DFT results

In2AlAs3 (Imm2, No. 44) | PBEsol (remark: doubtful: the gap is so narrow that the bands may be inverted) | hole effective mass mh* harmonically averaged over directions 0.062 m_e
ZrTi2SnS8 (P3m1, No. 156) | SCAN0 | calculated band gap 2.1 eV
ordered AgAlS0.5Te1.5 (P1, No. 1), P1 order with 50% unlike pairs | r²SCAN | volume per atom 28 Å3/atom
CrBrI2 (Cmcm) | rVV10 (remark: not the ground state) | electron effective mass m* 0.63 m_e